DFT results

Q: What does DFT-r2SCAN give for Sc substituting for Cu (site 2 of 2) in Cu3SbS4 in Pmn21 (1 in 12)?
A: The substitution energy is -3.14 eV.

Q: What does PET-OMat-S (machine-learned potential) give for a (001) slab of TiSi2-type Ge₂Ti (10.9 Å film)?
A: The surface energy per unit area is 1.34 J/m^2.

Task: estimate the DFT-r2SCAN result for a neutral missing rhodium atom in RhRu₅ in R32 (24-atom cell, Ru-rich).
Answer: ΔE_f 2.71 eV

Task: estimate the EAM (force field) result for a (100) slab of CuNi₂Ti in Pmmn (4.2 Å film).
Answer: surface energy per unit area 1.68 J/m^2

Task: estimate the PET-OMAD-S (machine-learned potential) result for CaHPZn in R3̄m.
Answer: E_form -0.74 eV atom⁻¹

Task: estimate the MACE-MPA-0 (machine-learned potential) result for neutral xenon in an interstitial position in Cu₂Hf₃Zn₃ in P6̄2m (24-atom cell, from the pure elements) (remark: doubtful: it relaxed to a cell whose proportions differ from the given one's by over 8%).
Answer: ΔE_f 0.11 eV

Q: What does DFT-PBEsol give for Sc3Te2Se2 in P-1?
A: The DOS near E_F (about ±0.4 eV) is 0.340 states/eV per atom.

Task: estimate the HSEsol+SOC result for a (101̄0) slab of Bi₂PTi₆ in P6̄2m (12.5 Å film).
Answer: calculated bandgap energy 0.00 eV